First-principles data

compound	symmetry	case	theory	remark	smallest-magnitude principal value of the ²⁷Al hyperfine tensor [MHz]	intermediate-magnitude principal value of the ²⁷Al hyperfine tensor [MHz]	largest-magnitude principal component of A(²⁷Al) [MHz]
wurtzite AlN	P63mc	Zn on Al's site next to interstitial H, charge -1, spin 1/2, about Cs symmetry, nucleus: Al with 4 N at 1.88 to 1.91 Å and 1 H at 1.96 Å, 1.96 Å from the atom with the most spin, mean of 2 alike	hybrid DFT (HSE06)	this charge is never the stable one; the isotropic part lacks core polarization	-12.4	-17.0	-17.1